Computed values

compound, symmetry, system, functional, remark, substitution energy E_sub [eV]
AlIn₂N₃, P3m1, "carbon substituting for nitrogen (site 6 of 6), 1 of 18 replaced", PBE+D3, doubtful: it includes the strain energy of another functional's geometry, 3.4
GaB2As3, P3m1, "Cd substituting for B (site 1 of 4), 1 in 16", PBE+D3(BJ), doubtful: it includes the strain energy of another functional's geometry, 1.0
WGeSi, I4mm, "Hf substituting for W, 1 in 9", PET-MAD-S 1.6 (machine-learned potential), -, -0.3
GeO₂Sn, P4/nmm, "nitrogen substituting for oxygen (next to 4 Ge), 1 of 16 replaced", LDA, doubtful: it includes the strain energy of another functional's geometry, 3.3
sodium hydroxide, Pbcm, "lithium substituting for sodium, 1 of 8 replaced", revPBE, doubtful: it includes the strain energy of another functional's geometry, -0.4
Sn3GeO8, Cmmm, "Ga substituting for Sn (site 1 of 2), 1 in 6", PBEsol, doubtful: it includes the strain energy of another functional's geometry, 1.5
H₃Li₂Rb, P3̄m1, "cadmium substituting for lithium, 1 of 8 replaced", SCAN, doubtful: it includes the strain energy of another functional's geometry, 2.2
In5GaN4As2, P31m, "Se substituting for As, 1 in 6", MACE-MPA-0+D3(BJ) (machine-learned potential), -, -0.4
shandite-type Rh₃S₂Sn₂, -, "bismuth substituting for sulfur, 1 of 8 replaced", PBEsol, -, 1.8
AsGaIn₄P₄, Cm, "germanium substituting for phosphorus (site 1 of 4), 1 of 12 replaced", PBE, doubtful, 1.3
CHf₆N₅, P3̄m1, "oxygen substituting for nitrogen (site 1 of 3), 1 of 15 replaced", PBE, -, -1.3
HfN₆Nb₄Ta, Pm, "phosphorus substituting for nitrogen (next to 1 Hf, 3 Nb and 2 Ta), 1 of 12 replaced", PBE, doubtful: it includes the strain energy of another functional's geometry, 3.2
Ga₃InSSe₃, P3m1, "aluminum substituting for indium, 1 of 4 replaced", PET-OMAD-S+D3(BJ) (machine-learned potential), -, -0.7
C₅Ti₈, R3̄m, "oxygen substituting for carbon (site 2 of 3), 1 of 20 replaced", AM05, doubtful: it includes the strain energy of another functional's geometry, -4.3
Al₂AsP, R3m, "cadmium substituting for aluminum (next to 4 As), 1 of 16 replaced", PBE, -, 1.6
titanium nickel tin, I4̄m2, "gold substituting for nickel, +0.75% biaxial strain in the (001) plane, 1/8 doping", MACE-MPA-0+D3(BJ) (machine-learned potential), -, 0.6
NiAs-type CuSn, P6₃/mmc, "cobalt substituting for copper, 1 of 16 replaced", PET-OMat-S (machine-learned potential), -, -0.1
indium(III) nitride, -, "germanium substituting for indium, 1 of 18 replaced", MACE-MPA-0 (machine-learned potential), -, -0.1
ThGa2, P6/mmm, "Pb substituting for Ga, under -0.75% of biaxial strain in the (0001) plane, 1 in 16", PBEsol, -, 1.8
CaGe₂Pd₂, I4/mmm, "bismuth substituting for germanium, 1 in every 10, with -1.5% equibiaxial strain parallel to (001) in the ordered crystal's frame", PET-OMat-S (machine-learned potential), -, 0.9
CdI2-type magnesium bromide, P3̄m1, "selenium substituting for bromine, -0.5% biaxial strain in the (0001) plane, 1/18 doping", PBE+D3(BJ), -, 2.8
hafnium disulphide, -, "bromine substituting for sulfur in a sheet, 1 of 24 replaced", PBEsol, doubtful, 0.0
GeSi₆Sn₅, P3m1, "antimony substituting for tin (site 5 of 5), 1 of 15 replaced", PET-OMat-S (machine-learned potential), -, 0.4
S₃SeSnTi, P3m1, "tantalum substituting for titanium, 1 of 4 replaced", PBE+D3(BJ), -, 0.8